Simulation summary

GW (G₀W₀@r²SCAN) gives sulfur dioxide (SO2) (Aea2, #41) (under uniaxial strain of +1% in the [010] direction) a calculated band gap of 7.06 eV.
HSE06 predicts that AgGaSe2O8 (C2/m, #12) (under uniaxial strain of +2.4% in the [001] direction) has a calculated band gap of 3.34 eV.